DFT results

| crystal | system | functional | remark | shift in the O K-edge absorption threshold with respect to the same atom without the defect [eV] | O K-edge XANES centroid shift (same atom, with defect minus without) [eV] |
|---|---|---|---|---|---|
| low-density a-InGaZnO$_{4}$ (ρ = 4.75 g/cm³) | O atom (neighbours Zn at 1.92 Å (which has 4 O), In at 2.04 Å (4 O), In at 2.11 Å (5 O); 3.0 Å from the defect) at an O vacancy (charge 0; the missing O was bonded to 2 In and 1 Ga; nearest metals Ga at 1.6 Å, In at 1.8 Å, In at 2.4 Å, Ga at 3.4 Å and In at 3.6 Å) | r2SCAN with a full core hole | such values missed their lab check; a learned potential made the glass | -0.25 | -0.03 |